{"compound": "gas-phase oxidative addition of NH₃ to Rh(acac) giving RhH(acac)(NH₂)", "system": "acac: acetylacetonate", "method": "ωB97M-V//ωB97X-D3(BJ)", "Eckart transmission coefficient at 100 °C for the highest-energy transition state of the singlet path": 1.6, "Eckart transmission coefficient at 200 °C for the highest-energy transition state of the singlet path": 1.4, "Eckart transmission coefficient at 300 °C for the highest-energy transition state of the singlet path": 1.2, "Eckart transmission coefficient at 400 °C for the highest-energy transition state of the singlet path": 1.2}
{"compound": "wurtzite AlN doped with B (25% of all cation sites), with the dopants restricted to alternating c-planes", "system": "supercell of Al₃₆B₁₂N₄₈, σij = 0 for all components", "method": "r2SCAN+rVV10", "mean Bader charge on Al atoms [e]": 2.50, "mean Bader charge on B atoms [e]": 2.21, "mean Bader charge on N atoms [e]": -2.43}
{"compound": "amorphous In-Ga-Zn oxide (In:Ga:Zn = 2:2:1)", "system": "O atom (bonded to 2 Ga and 1 Zn; 3.76 Å from the defect) at interstitial H (charge +1; as a hydroxyl; nearest metals Ga at 2.3 Å, Zn at 2.5 Å, Zn at 2.9 Å, In at 3.0 Å and In at 3.1 Å)", "method": "r²SCAN", "remark": "such values missed their lab check; a learned potential made the glass", "¹⁷O QCC (C_Q) [MHz]": 5.07, "electric-field-gradient (EFG) asymmetry η": 0.33}
{"compound": "ring opening of Si(OH)₂O(SiH₂O), a cluster model of strained SiO₂, by OH⁻ in aqueous solution at the Si–O bond of Si(OH)₂-O", "system": "3 extra explicit H2O, [etchant] = 1 M, associative pathway", "method": "ωB97M-V/SMD//B3LYP-D4", "remark": "this method missed its lab check", "Gibbs free energy barrier at 25 °C (largest rise from the reactants or any preceding minimum) [kJ/mol]": 40.8, "log₁₀(k_TST/s⁻¹) per bond (25 °C, [etchant] = 1 M)": 5.7}